First-principles data

Compound & Case & Functional & Remark & Result \\
\hline
amorphous ZnSnO3 & reaction Sn-O + H2 → Sn-H + H-O of one molecule with one Sn-O bond, at one 1.96 Å bond picked for a low transition state, with the attacked Sn bonded to 5 O, and the leaving O to 2 Zn and 1 Sn at angles of 104° and 124° to the bond, at the transition state & r2SCAN+rVV10 & a learned potential made the glass; reducing the cations instead may be far more favourable; the attacked bond doesn't fully break; a higher saddle may lie on the way & Bader charge on the attacked Sn atom 2.47 e; net Bader charge on the departing O -1.20 e; net Bader charge on the reacting molecule's attacking H -0.37 e; transferred-H Bader charge 0.44 e \\
amorphous SnO2 & reaction Sn-O + HBr → Sn-Br + H-O of one molecule with one Sn-O bond, at one 2.17 Å bond picked as typical, with the attacked Sn bonded to 6 O, and the leaving O to 3 Sn at angles of 101° and 106° to the bond, before the molecule comes & r2SCAN+rVV10 & a learned potential made the glass & Bader charge on the attacked Sn atom 2.55 e; net Bader charge on the departing O -1.28 e \\